Calculated properties

monoclinic HfO₂(1̄11) hydroxylated to 2.3 bridged and 2.3 terminal OH groups/nm², Si atom (in Br3Si; bonded to 3 Br, and to 2 O of the surface) of reacted SiBr4 (split into Br3Si (on Hf and O) and Br (on Hf)), coverage 0.76 per nm²; PBEsol ΔSCF on r2SCAN+rVV10 geometries (remark: not checked against measurements; other products may be lower); Si 2p3/2 chemical shift referenced to the silicon atom bonded to 4 Br in the free SiBr₄ molecule -1.57 eV
breakup of surface-bound HCOOH into adsorbed HCO and OH fragments on the (211) face of iridium already carrying 1.8 CH₂CHCH₂ per square nanometer, 1.09 nm² cell; harmonic transition-state theory on RPBE//rev-vdW-DF2 (remark: any barrier to entering the layer is left out); log10 of the reactive sticking probability at 300 °C, assuming no blocking by the layer -8.2
4H-SiC, Si–Mg complex (Si_C–Mg_Si), on the quasi-cubic site of C and the quasi-cubic site of Si, net spin 1 μB at charge +1 and 0 μB at charge 0, in a metastable form at charge +1; DD-r2SCAN (remark: one charge is never the lowest (negative U); such values missed their lab check); lattice relaxation energy in charge state +1, starting from the relaxed structure of charge state 0 0.23 eV; S (q = +1, from the q = 0 geometry) 4.1; ħΩ (charge +1, +1/0 configuration coordinate) 42 meV; lattice relaxation energy in charge state 0, starting from the relaxed structure of charge state +1 0.25 eV; S (q = 0, from the q = +1 geometry) 4.4; ħΩ (charge 0, +1/0 configuration coordinate) 44 meV
Cu (#225), Ta-Ta pair (Ta on Cu's site), 108-site supercell, 2.68 Å apart, on lattice sites 2.53 Å apart, sharing 4 host neighbours; DFT-r2SCAN (remark: this method missed its lab check on indium's pairs in Cu and Ag; the interaction reaches far, so further shells and periodic images may matter); binding energy (positive for attraction) 0.222 eV
a-SiO₂ with 2.1 OSiMe3/nm² and 2.1 OH/nm², Cl atom (bonded to Hf; Cl-Hf 2.34 Å; one of 2 alike) of intact adsorbed HfCl4, coverage 0.69 per nm²; r2SCAN ΔSCF on r2SCAN+rVV10 geometries (remark: not checked against measurements; one small patch, and a learned potential made the glass; the surface is metastable, as it has a lower form); EB(Cl 2p3/2) − EB(Cl 2p3/2, Cl bonded to Hf in HfCl₄ gas) -2.49 eV; Cl 2p3/2 CLS in the initial-state approximation, relative to Cl bonded to Hf in isolated HfCl₄ molecules -1.66 eV; final-state relaxation contribution to the Cl 2p3/2 chemical shift from chlorine bonded to hafnium in the free HfCl₄ molecule -0.83 eV
alpha-Al2O3 (R-3c), vanadium (V, which isn't a vacancy) on Al's site, net spin 1 μB at charge +1 and 2 μB at charge 0; DFT-HSE06 (remark: such values missed their lab check); emission bandwidth at 0 K for electron capture by a center of charge +1 0.80 eV; full width at half maximum of the emission band at 0 K for hole capture at charge 0 0.73 eV
ordered In₀.₅Ga₀.₅As, recoiling As atom, CuAu-ordered zinc blende structure, bonded to 2 Ga and 2 In, 144-atom cell at 0 K, kicked about 3° off [1-1-1], 66° from pointing at a bonded neighbour, on a line that passes 2.3 Å from the As atom 3.7 Å ahead; r2SCAN molecular dynamics (remark: not checked against measurements); displacement threshold Td for residual damage of any type 10.4 eV; minimum recoil energy to create a vacancy–interstitial pair of either the recoiling atom or another atom 10.4 eV
bare Ru(0001), band of the Ru-C stretch of CH bonded to two C and Ru (mixed with the skeletal bend at CH bonded to two C and Ru; one mode per cell) at the reacting site before the step C5H5* → C5H4* + H* (earlier: Cp is adsorbed alone), 1.0 nm² cell; DFT-PBEsol (remark: such values missed their lab check in r2SCAN+rVV10); harmonic frequency ω 411 cm^-1